First-principles data

1. RbAgZnSe2 (Cmme): DFT-PBEsol electron effective mass 0.24 electron masses
2. MgSiO3 post-perovskite: revPBE0 calculated band gap 7.74 eV; vs experimental value: MgSiO3 (enstatite, Pbca): band gap = 8.8 eV (300 K, normal-incidence specular reflectance)